With r2SCAN+rVV10, we obtain for CaBi2Te4 in R-3m an energy above competing phases of 26 meV/atom.
With r2SCAN+U, we obtain for Mg2VO3 in C2/m an energy above competing phases of 4 meV/atom.
With r2SCAN+rVV10, we obtain for RbCaSb in P4/nmm an energy above competing phases of -85 meV/atom.
Calculations on ordered Ba0.2Ca0.8S in C2/m with r2SCANh yield an energy above competing phases of 46 meV/atom.
With r²SCAN, we obtain for Pb2SnF6 in Cm an energy above competing phases of 44 meV/atom.
With r²SCAN, we obtain for FeCo3 in P4/mmm an energy above competing phases of 14 meV/atom and a states at Fermi level of 0.72 per eV per atom.
With r²SCAN, we obtain for LiMnTe2 in Pnnm an energy above competing phases of 26 meV/atom and a states at Fermi level of 0.18 per eV per atom.
Calculations on Y2Hf3Os2Ir3 in P4/mmm with PBE yield an energy above competing phases of 8 meV/atom.
Calculations on Li2Mo3N2S4 in Cm with r2SCAN+rVV10 yield an energy above competing phases of 49 meV/atom.
With r²SCAN, we obtain for Sm2V2O3S2 in I4/mmm an energy above competing phases of 67 meV/atom.
With r2SCANh, we obtain for CaCuO2Br in Cmcm an energy above competing phases of -17 meV/atom.
With r2SCAN+rVV10, we obtain for BiAuBr6 in C2/c an energy above competing phases of -11 meV/atom.
With r²SCAN, we obtain for CaReSiO5 in C2/c an energy above competing phases of 78 meV/atom.
With r²SCAN, we obtain for CrVTe2I in Pnma an energy above competing phases of 51 meV/atom.
With r2SCAN+U, we obtain for FeGeF8 in C2/m an energy above competing phases of 30 meV/atom.
Calculations on Mn2InO4 in Imma with r2SCAN+rVV10 yield an energy above competing phases of 60 meV/atom.
With r2SCAN+rVV10, we obtain for LaZnNS in R3m an energy above competing phases of 27 meV/atom.
Calculations on PbLu2O4 in Cmcm with r²SCAN yield an energy above competing phases of 120 meV/atom.
Calculations on Rb2CuAuSe2 in P2/m with r²SCAN yield an energy above competing phases of 0 meV/atom.
With PBE, we obtain for LaCuOSe in P4/nmm an energy above competing phases of -23 meV/atom.
With r2SCAN+rVV10, we obtain for MnNH in P4/nmm an energy above competing phases of 84 meV/atom.
With r2SCAN+rVV10, we obtain for TeOF2 in P41 an energy above competing phases of -4 meV/atom.
With r2SCAN+U, we obtain for LiMn2O4 in Imma an energy above competing phases of -4 meV/atom.
Calculations on KNiO2 in P212121 with r2SCAN+U yield an energy above competing phases of 49 meV/atom.